Simulation summary

r2SCAN meta-GGA run on rock-salt MgO, Nb_Mg defect, most stable configuration of each charge state (remark: the supercell may bias an open shell's anisotropy; not checked against measurements) finished: lowest principal value of the elastic dipole tensor for q = +1, E_F = E_VBM (positive = expansive) = 6.6 eV, intermediate principal component of the defect elastic dipole in charge state +1, Fermi energy at the valence-band maximum, positive for a defect that expands the host = 6.6 eV, elastic dipole tensor, max. principal value (q = +1, E_F at VBM, > 0 for expansion) = 9.0 eV
r2SCAN+rVV10 run on Ru(EtCp)2 adsorbed on bare RuAl(110), associative (non-dissociative) adsorption at 1.00 nm⁻² (remark: partly dissociated, with a bond stretched by over 18%; at best metastable, as a reacted form is lower in r2SCAN+rVV10) finished: largest change in C–C bond distance upon adsorption = 0.066 Å
HSE06 hybrid DFT run on free-standing 2H-WSe2 monolayer with an Si interstitial inside the layer (remark: the same atoms are lower as another defect; such values missed their lab check) finished: (+/0) thermodynamic transition level above the valence band edge = -0.04 eV, (+/0) thermodynamic transition level below the conduction band edge = 2.12 eV, Fermi-level position of the +1/0 charge-state transition, with the vacuum level as zero = -5.52 eV
HSE06 at r2SCAN's lattice run on beta-N4Si3, H_i defect, charge state +1, C3 symmetry finished: bond length r(H–N) in the defect centre = 1.073 Å, H···N distance from the defect H atom to the nearest acceptor it points toward = 1.627 Å
r2SCAN + Boltzmann transport (3- and 4-phonon and isotope scattering) run on zinc-blende GeSi [F-43m], ordered model (remark: not checked against measurements; the real, disordered material conducts heat much less well) finished: lattice thermal conductivity κ_L at 200 K = 193 W/(m K), lattice thermal conductivity κ_L at room temperature = 128 W/(m K), lattice thermal conductivity κ_L at 400 K = 95.1 W/(m K), lattice thermal conductivity κ_L at 600 K = 61.2 W/(m K)
transition-state theory on optB88-vdW//r2SCAN+rVV10 run on methylated amorphous SiO2 with 2.8 Si-CH3/nm² and 1.4 OH/nm² (model of SiOCH), reaction Ru(acac)2(CO)2 → Ru(acac)2(CO)* + CO (Ru(acac)2(CO)2 = bis(acetylacetonato)dicarbonylruthenium), 1.45 nm² surface unit cell, gas-phase pressure of 10 Pa (remark: r2SCAN+rVV10 missed its lab check on sticking probabilities; one patch of a glass that a learned potential made; the slab may have a lower form; with estimated vibrations) finished: log10(k/s⁻¹) from the adsorbed state at 250 °C = -3.9
DD-r2SCAN run on m-O2Zr, O_i-H_i, most stable configuration of each charge state (remark: the pair may not be bound; not checked against measurements) finished: lowest principal value of the elastic dipole tensor for q = -3, E_F = E_VBM (positive = expansive) = 2.5 eV, intermediate principal component of the defect elastic dipole in charge state -3, Fermi energy at the valence-band maximum, positive for a defect that expands the host = 12.2 eV, elastic dipole tensor, max. principal value (q = -3, E_F at VBM, > 0 for expansion) = 17.1 eV
r2SCAN meta-GGA run on Mo2C [Pbcn], Ru migration by the vacancy mechanism, on Mo's site, paired with a vacancy of Mo, axes a < c < b (remark: this method missed its lab check; a lower path may be missing) finished: diffusion activation energy at constant vacancy concentration = 2.32 eV